Calculations on the oxidation of the Ga–As bond in the GaAs cluster model Ga(OH)₂(H₂O)-AsH₂ by H₂O₂ in aqueous solution (no extra waters treated explicitly, 1 molar etchant, oxidation in multiple steps) with DLPNO-CCSD(T)/CBS//B3LYP-D4 plus ωB97M-V/SMD solvation (remark: this method missed its lab check; includes the metal's uptake of water; the metal may hold too few waters) yield a Gibbs free energy of association of the separated reactants into the reactant complex at 25 °C of 17.6 kJ/mol, a Gibbs energy of the first transition state relative to the separated reactants (Ga-O forms, Ga-O breaks and H transfer, 25 °C) of 77.0 kJ/mol, an intermediate free energy referenced to the free reactants (bond not yet broken, entering group other than water bonded to the metal, 25 °C) of 17.4 kJ/mol, a Gibbs energy of the second transition state relative to the separated reactants (Ga-O forms, As-O forms, Ga-As breaks, O-O breaks and 2 H transfers, 25 °C) of 121.2 kJ/mol and a Gibbs energy ΔG of the post-reactive complex relative to the reactants at infinite separation (25 °C) of -310.6 kJ/mol. With B2GP-PLYP-D3(BJ)//ωB97X-D3(BJ), we obtain for the gas-phase ion-pair formation e⁻ + FeCpCl(CO) → FeCp(CO)⁺ + Cl⁻ + e⁻ (remark: not checked against measurements; a ground state's spin is unsure) a thermodynamic energy threshold E_thr at 0 K of 6.88 eV. Calculations on one impact of a neutral 25 eV Ne atom on bare Cu(111) (incident along the normal, aimed at a point 0.1 Å from the highest Cu atom, on a line that passes 0.10 Å from Cu at the top and 1.36 Å from Cu 2.1 Å below the top, slab at 0 K, depths below the host's highest atom, negative above it) with r2SCAN molecular dynamics (remark: the pseudopotentials make the closest collision's repulsion too low; one trajectory, not a mean) yield a projectile depth position (t = 0.8 fs) of -3.47 angstrom, a projectile depth position (t = 5 fs) of -2.82 angstrom, a projectile depth position (t = 9.3 fs) of -2.17 angstrom, a projectile depth position (t = 13.6 fs) of -1.52 angstrom, a projectile depth position (t = 18.5 fs) of -1.04 angstrom and a projectile depth position (t = 23 fs) of -1.20 angstrom. With HSE06 + one-dimensional multiphonon theory, we obtain for F in an interstitial position (Fᵢ) in monoclinic ZrO₂ (M_tot = 1 μ_B at q = 0, M_tot = 0 μ_B at q = -1, metastable state at q = -1) (remark: such values missed their lab check badly, and real capture can be far faster) a σ_n(T = 300 K) for direct multiphonon capture of an electron at a defect of charge 0 of 4.3e-20 cm², a σ_n(T = 150 K) for direct multiphonon capture of an electron at a defect of charge 0 of 3.9e-21 cm², a σ_n(T = 450 K) for direct multiphonon capture of an electron at a defect of charge 0 of 2.9e-19 cm², a direct multiphonon rate coefficient for electron capture at T = 300 K into the defect with initial charge q = 0 of 2.9e-13 cm³/s and an apparent activation energy for thermally activated electron capture, from σ_n(T) near 300 K, capture at charge 0 of 0.12 eV. Calculations on bis(ethylcyclopentadienyl)ruthenium adsorbed on amorphous Si₂N₂O functionalized with NH₂ at 1.7/nm², OH at 3.4/nm² and NH at 3.4/nm² (1.18 nm² surface unit cell) with transition-state theory on rev-vdW-DF2//r2SCAN+rVV10 (remark: not checked against measurements; one patch of a glass that a learned potential made; the slab has a lower form) yield an Arrhenius parameter E_a of molecular desorption at 250 °C of 0.72 eV, a lg(k_des/s⁻¹), molecular desorption, T = 150 °C of 8.9, a lg(k_des/s⁻¹), molecular desorption, T = 250 °C of 10.5, a lg(k_des/s⁻¹), molecular desorption, T = 350 °C of 11.6 and a lg(k_des/s⁻¹), molecular desorption, T = 450 °C of 12.4. Calculations on one impact of a neutral 15 eV He atom on uncovered W(100) substrate (perpendicular impact on a slab at 0 K, lateral offsets of 1.19 Å from an uppermost W and 1.11 Å from W lying 1.5 Å below the top, depth positive below the highest host atom) with r2SCAN molecular dynamics (remark: one trajectory, not a mean) yield a ΔE_pot at 16.6 fs of 8.40 eV, a ΔE_pot at 20.6 fs of 5.55 eV, a ΔE_pot at 23.9 fs of 10.03 eV, a ΔE_pot at 24.5 fs of 8.92 eV, a ΔE_pot at 33 fs of 1.08 eV and a ΔE_pot at 40.7 fs of 0.48 eV. Calculations on Pd on Si's site in β-Si3N4 in P63/m (net spin 2 μB at charge -2 and 1 μB at charge -3) with HSE06 hybrid DFT (remark: one vibration describes it poorly; such values missed their lab check) yield a dimensionless Huang–Rhys coupling constant S for the defect relaxing in charge state -2 from its charge -3 geometry of 60, an effective vibrational energy ħΩ of the charge -2 state along the -2/-3 configuration coordinate of 24 meV, a dimensionless Huang–Rhys coupling constant S for the defect relaxing in charge state -3 from its charge -2 geometry of 25, an effective vibrational energy ħΩ of the charge -3 state along the -2/-3 configuration coordinate of 26 meV, an emission FWHM at 0 K for electron capture in charge state -2 of 0.40 eV and a FWHM at 0 K of the luminescence from hole capture by a centre of charge -3 of 0.49 eV. Calculations on an O atom (bonded to 2 Ga and 1 Zn; 3.26 Å from the defect) at interstitial H (charge +1; as a hydroxyl; nearest metals In at 2.6 Å, In at 2.6 Å, In at 2.8 Å, Ga at 3.3 Å and In at 3.3 Å) in InGaZnO₄ in the amorphous state with r2SCAN meta-GGA (remark: such values missed their lab check; a learned potential made the glass) yield a ¹⁷O quadrupolar coupling constant C_Q of 5.99 MHz and an asymmetry parameter of the nuclear quadrupole interaction of 0.08. Calculations on the gas-phase reaction Hf(CH3)2Cp2 → Hf(CH2)Cp2 + CH4 with r2SCAN-D4//PBE0-D3(BJ) (remark: the same calculation in ωB97M-V missed its lab check on main-group barriers; the saddle lies below the separated products) yield an Eyring activation enthalpy at 298 K (single step) of 162.6 kJ/mol. With HSE06 ΔSCF on r2SCAN geometries, we obtain for an O atom (of a hydroxyl; neighbours Ga at 1.93 Å (which has 4 O), Zn at 2.12 Å (4 O), Zn at 2.37 Å (3 O); H at 0.979 Å; 0.98 Å from the defect) at interstitial H (charge -1; as a hydroxyl; nearest metals Zn at 2.3 Å, Zn at 2.4 Å, Ga at 2.5 Å, Zn at 2.5 Å and Zn at 2.6 Å) in amorphous GaZnO_x (Ga/Zn = 1/5) (remark: a learned potential made the glass; it may ionize in a larger cell; metals trap two of the electrons, and in HSE06 such forms are almost never as stable as charge +1; includes a lasting rearrangement of the glass; without the cell's charged background, about 0.2 eV higher per unit of positive charge) an O 1s core-level shift (CLS) from the mean O binding energy in the pristine film of 1.37 eV. Calculations on CF2 adsorbed on Ru(0001) with r2SCAN+rVV10//rev-vdW-DF2 (remark: the same calculation in rev-vdW-DF2 missed its lab check) yield a formation energy w.r.t. HF(g) + CH₄(g) + H₂(g) of 1.98 eV. Calculations on As replacing Ba (As_Ba) in tetragonal perovskite BaTiO₃ (chemical potentials referenced to the elemental phases) with r2SCAN with HSE06 band edges (remark: the perfect host is probably unstable at 0 K; not checked against measurements) yield a formation energy with the Fermi level at midgap of 4.71 eV and an equilibrium charge state for a mid-gap Fermi level of 1 e. Calculations on the self-trapped-hole peroxide state (q = +2) in a-In-Ga-Zn-O with In:Ga:Zn = 4:2:3 (mean over sites at the VBM, electron chemical potential at the CBM, referenced to the defect-free host film) with HISS (remark: a learned potential made the glass; not checked against measurements, and a related check on crystals missed) yield a charged-state formation energy (q = +2) of 3.79 eV. With PBEsol on rescaled r2SCAN geometries, we obtain for one chlorine atom introduced into the amorphous Ti₃₅Si₂₂N₄₃ structure (mean of the supercells, without zero-point correction) (remark: not checked against measurements; the chain of hops may not join up in DFT; for H in metallic glasses such barriers are mostly above the measured ones; a learned potential made the glass) an overall activation barrier per atom for permeation from Cl₂ in the gas phase of 1.88 eV. With ωB97M-V/SMD//B3LYP-D4, we obtain for the third transition state (TS3) in the mechanism by which H₃PO₄ breaks the Ga–As bond of Ga(OH)₂(H₂O)-AsH₂ (a cluster representing GaAs) in water (1 further explicit water, etchant at 1 mol/L, a path on which the metal first binds the new group; at this point: Ga-As breaks) a Ga–As(leaving group) Wiberg bond index of 0.28, an intrinsic atomic orbital (IAO) charge on the Ga center of 1.30 e and an IAO charge on the leaving As of 0.23 e. With harmonic transition-state theory on r2SCAN+rVV10//rev-vdW-DF2, we obtain for bond scission in Ta(CH₃)₂(NH)Cl₂* to give Ta(CH₃)(NH)Cl₂* and CH₃* on the N-terminated ε-TaN(101̄1) slab (remark: the same calculation in rev-vdW-DF2 missed its lab check on barriers; a reactant or product has no intact minimum) a log10(k_rev/s⁻¹) at 300 °C, per site at unit coverages of -4.7. Calculations on Rh on Au's site at the top of the slip by 1/6[11-2] on (111) in Au in Fm-3m with PBEsol on r2SCAN geometries (remark: not checked against measurements) yield a ΔE_seg (site adjacent to the fault plane, nearest position, negative = segregation favored) of 0.132 eV and a segregation energy at the lowest-energy site near the fault (negative = bound) of 0.012 eV. Calculations on an O vacancy in a stack of orthorhombic Hf0.5Zr0.5O2 between TiN(111) electrodes ((2 Hf, 1 Zr)-coordinated site in the orthorhombic Hf₀.₅Zr₀.₅O₂ film, 8.6 Å off the outer plane of electrode atoms at interface no. 2, 6.3×10¹³ defects per cm²) with HSE06 hybrid DFT (remark: one site in one model; includes a false magnetism of the electrode) yield a defect charge state q at the Fermi level of the electrode of 0.00 e, a number of electrons the electrode gains from the defect, from Bader analysis of -0.01 and a minimum distance across the vacancy between its Zr and Hf neighbors of 3.47 angstrom. With LAK on r2SCAN geometries, we obtain for an In atom (neighbours O at 2.04, 2.11, 2.15, 2.17, 2.24 and 2.25 Å; nearest metal Zn at 2.91 Å; 3.69 Å from the defect) at interstitial H (charge 0; as H on metal; nearest metals Zn at 1.7 Å, In at 1.9 Å, In at 3.4 Å, In at 3.5 Å and Zn at 3.6 Å) in amorphous In-Ga-Zn oxide (In:Ga:Zn = 3:1:1) (remark: a learned potential made the glass; the structure isn't a minimum in HSE06; the isotropic part lacks core polarization; this form is never the stable one in HSE06) an isotropic hyperfine constant A_iso of ¹¹⁵In of -61.8 MHz, a principal value of A(¹¹⁵In) with the smallest magnitude of -60.7 MHz, an intermediate-magnitude principal value of the ¹¹⁵In hyperfine tensor of -61.4 MHz and a strongest principal hyperfine coupling to the indium-115 nucleus of -63.3 MHz. With r2SCAN with semicore states, we obtain for an O atom (bonded to 4 In at 2.10 to 2.26 Å) in amorphous InZnO_x (In/Zn = 1/1) (quenched structure 4, no defects) (remark: such values missed their lab check; a learned potential made the glass) a ¹⁷O quadrupolar coupling constant C_Q of 2.55 MHz. With r2SCAN + T-matrix and Boltzmann transport, we obtain for As replacing Al (As_Al) in cubic AlSb (uncharged defects, concentration 1×10^20 cm^-3) (remark: this method missed its lab check) a mean phonon-defect scattering rate τ⁻¹ at 0.5 THz from the mass perturbation V_M alone of 0.011 ns⁻¹, a mean phonon-defect scattering rate τ⁻¹ at 1 THz from the mass perturbation V_M alone of 0.26 ns⁻¹, a mean phonon-defect scattering rate τ⁻¹ at 1.5 THz from the mass perturbation V_M alone of 3.9 ns⁻¹, a mean phonon-defect scattering rate τ⁻¹ at 2 THz from the mass perturbation V_M alone of 13 ns⁻¹ and a mean phonon-defect scattering rate τ⁻¹ at 3 THz from the mass perturbation V_M alone of 7.5 ns⁻¹. With ωB97X-D3(BJ), we obtain for gaseous PbBr⁻ (triplet, anion of: lead monobromide) a Pb–Br interatomic distance of 2.745 angstrom. Calculations on the reaction [C4H12NSi]* + Mo(C6H6)2 → [C4H12NSi]Mo(C6H6)* + C6H6 at a full inhibitor layer of bis(dimethylamino)dimethylsilane (bound by SiMe2(NMe2)2 + H* → SiC4H12N* + C2H7N; 1.8 per nm²), less one molecule per cell, on amorphous Al2O3 with 7.2 OH per nm² (1.11 nm² cell) with HSE06-D3(BJ)//r2SCAN+rVV10 (remark: not checked against measurements; a structure isn't fully relaxed; one patch of a glass that a learned potential made; the slab has a lower form) yield a ΔE_rxn (separated reactants → separated products) of 1.53 eV. With HSE06 ΔSCF, we obtain for an added F atom (bonded to 2 Al at 1.75 to 1.96 Å with an angle of 100°; 1.8 Å into the amorphous Al2O3 from the interface) at an O vacancy with added 2 F (charge 0; 0.9 Å into the amorphous Al2O3 from the interface) in a stack of amorphous InGaZn₄O₇ capped with amorphous Al₂O₃ (remark: atoms' shifts narrowly missed their lab check; one small model of the interface) a F 1s core-level binding energy referenced to the a-InGaZn₄O₇ VBM (calibrated against one experimental line) of 683.32 eV. With B2GP-PLYP-D3(BJ)//ωB97X-D3(BJ), we obtain for the gas-phase dissociation Si(vinyl)F2 → SiF2 + C2H3 (remark: not checked against measurements) a BDE(0 K) of 2.15 eV. With ωB97M-V//ωB97X-D3(BJ), we obtain for the gas-phase dissociative ionization e⁻ + GeMe3(NCO) → GeMe3 + NCO⁺ + 2 e⁻ (remark: not checked against measurements) a thermodynamic energy threshold E_thr at 0 K of 16.19 eV. Calculations on O replacing P (O_P) in cubic GaP (net magnetization 1 μB (q = 0), 0 μB (q = -1)) with r2SCAN meta-GGA (remark: one vibration describes it poorly; from an extrapolated curve; such barriers missed their lab check, and real ones can be far lower) yield a classical barrier for hole capture at charge state -1 (configuration-coordinate diagram) of 0.06 eV. Calculations on Al(CH3CH(CH2)CH3)(iPr-amd) adsorbed on Al-terminated θ-CuAl2(001) (iPr-amd: N,N'-diisopropylacetamidinate) with rev-vdW-DF2 yield a minimum Al-Al bond length between adsorbate and surface of 2.57 angstrom, a minimum adsorbate–surface C–Al distance of 2.10 angstrom, a minimum adsorbate–surface N–Al distance of 2.01 angstrom, a longest intra-adsorbate Al-C bond length of 2.52 angstrom, a r_max(C–C), adsorbate-internal bonds of 1.54 angstrom and a longest intra-adsorbate Al-N bond length of 1.99 angstrom. With ωB97X-D3(BJ), we obtain for the vapor-phase conversion of WF₆ to W(N(CH₃)₂)F₅ by protonolysis with HN(CH₃)₂ (byproduct HF) a distance between the newly bonded W and N atoms in the first product of 1.91 angstrom, a W-N Mayer BO (bond formed, product 1) of 1.33, a partial atomic charge (Hirshfeld) on W in product 1 of 0.89 e, a H-F distance (new bond, second product) of 0.93 angstrom and a Mayer's bond order for the new hydrogen-fluorine bond in the second-listed product of 0.97. Calculations on the gas-phase dissociation SnMe3(NHtBu)⁻ → SnMe3 + NHtBu⁻ with ωB97M-V//ωB97X-D3(BJ) (remark: not checked against measurements; the ion is at best metastable) yield a D(0 K) of 1.77 eV. With PBEsol + Landauer transport, we obtain for the Si-rich antiphase boundary on (0 0 1) with displacement vector 1/3[0 0 1] in C11b MoSi2 (remark: the same calculation in r2SCAN missed its lab check on pure metals' clean boundaries; sensitive to the cell, as the crystal has few channels) a specific resistance of 2.59 fΩ m², a mean electron reflection probability of 26.5 % and a ballistic Landauer conductance per unit area of 0.1024 ×10¹⁵ S/m². With r2SCAN+rVV10 with PBEsol's Born charges and ε∞, we obtain for Hf-site co-substituted SrHfO₃ perovskite (1 Al + 1 Nb, 8-f.u. cell) (lowest arrangement found, stress-free, space group P-1, pseudocubic axes a ≤ b ≤ c, single domain at 0 K and fixed strain) (remark: this method missed its lab check) a min. principal dielectric constant (static) of 28.3, a middle eigenvalue of the static dielectric tensor of 30.1 and an ε_static (largest eigenvalue) of 48.8.